Simulation summary

r²SCAN gives CuPt2Se4 [P2/m] a volume of 21 Å3/atom.